Crystal & Space group & Theory & Result \\
\hline
SrLaAgS3 & C2/m & GGA-PBEsol & Hill shear modulus 26.85 GPa; Young's modulus (Voigt–Reuss–Hill average) 69.57 GPa; max. Γ phonon freq. (computed cell) 296.9 cm⁻¹; VRH Poisson's ratio 0.296; longitudinal sound speed in the polycrystalline material 4.325 km/s; polycrystalline transverse sound velocity 2.330 km/s \\
SrPb3Te4 & Cmmm & PET-OMat-S (machine-learned potential) & Hill shear modulus 18.99 GPa; Young's modulus (Voigt–Reuss–Hill average) 48.47 GPa; VRH Poisson's ratio 0.276; longitudinal sound speed in the polycrystalline material 2.963 km/s; polycrystalline transverse sound velocity 1.647 km/s; Debye temperature Θ$_{D}$ from the average sound velocity 165.2 K \\